Simulation summary

## ordered Hg0.75Cd0.25S0.5Se0.5 (Cmm2)
PBEsol results
formation energy per atom: -0.30 eV/atom

## Be3CdZn2Te6 (P3m1)
PET-OMat-S (machine-learned potential) results
bulk modulus K: 46 GPa

## TiWCu (I4mm)
PBEsol results
mean atomic volume: 14.3 Å3/atom

## HfTaSi2C4 (P3m1)
PBEsol results
electronic density of states near the Fermi level (within about 0.2 eV): 0.260 states/eV per atom
Voigt–Reuss–Hill shear modulus: 59.12 GPa
VRH-averaged elastic modulus E: 160.9 GPa
elastic stiffness constant C11: 339.6 GPa
elastic stiffness constant C12: 110.2 GPa
elastic stiffness constant C13: 115.5 GPa